initially bare W(110), then modified (added H: 7.1 per nm²), recoil ejection of W from the surface, kick along the outward normal to the W atom, which has 10 W-W and 3 W-H bonds to the surface and lies 1.07 Å below the highest atom, 0.85 nm² cell at 0 K, one trajectory after a recoil of 11.34 eV by r2SCAN molecular dynamics => height gained by the tungsten atom after 16.19 fs 0.54 angstrom, height gained by the tungsten atom after 31.59 fs 1.02 angstrom, height gained by the tungsten atom after 49.19 fs 1.51 angstrom, height gained by the tungsten atom after 71.19 fs 2.04 angstrom, height gained by the tungsten atom after 95.39 fs 2.51 angstrom, height gained by the tungsten atom after 127.33 fs 3.02 angstrom